| Formula | Symmetry | Case | Theory | Remark | Top optical phonon [cm⁻¹] |
|---|---|---|---|---|---|
| Al₇P₂As₃Sb₂ | R3m | (101̄0) plane strained biaxially by -3% | DFT-PBEsol | without LO-TO splitting | 451 |